According to PET-OMat-S (machine-learned potential), Ni-site Cu (site 1 of 3) in CoNi<sub>7</sub> (P-6m2) (1 in 21) has a substitution energy of 0.12 eV.
At the BLYP level, O-site N in ilmenite CdSnO<sub>3</sub> (R-3) (1 in 24) (remark: doubtful: it includes the strain energy of another functional's geometry) shows a substitution energy of 4.29 eV.